Simulation summary

According to mBEEF, a tungsten atom occupying a magnesium lattice site (WMg) in bridgmanite (MgSiO₃) (Pnma) (1 in 8) (remark: doubtful: it includes the strain energy of another functional's geometry) has a substitutional energy of 8.64 eV.